First-principles data

CoMn3V2Si2 (space group R3m), (11-20)-oriented surface, slab thickness = 3.9 Å
functional: PBEsol
remark: doubtful
density of states within about 0.2 eV of the Fermi level: 0.906 states/eV per atom
spin polarisation near the Fermi level: -35.98 %
largest spin moment on one atom: 1.871 μB

CoNiSi2 (space group P21), (001) surface, 4.4 Å film
functional: r²SCAN
density of states within about 0.2 eV of the Fermi level: 0.508 states/eV per atom

AlNi2Nb (space group P4/mmm), (110)-oriented surface, slab thickness = 17.6 Å
functional: optB88-vdW
density of states within about 0.2 eV of the Fermi level: 0.670 states/eV per atom

W2V (space group I4/mmm), (001)-oriented surface, slab thickness = 18.5 Å
functional: HSE06
density of states within about 0.2 eV of the Fermi level: 0.716 states/eV per atom